Computed values

Within DFT-r2SCAN, a Si dangling bond (backed by three Si, a centre of the Pb family) with P in place of the Si near the interface of SiO2/Si0.75Ge0.25(110) strained to Si (1.0 Å deep in Si0.75Ge0.25, measured from interface 1) (remark: one site in one model; shallow levels aren't counted) is found to have a thermodynamically stable charge state for all Fermi levels in the Si0.75Ge0.25 gap of 0.00 e.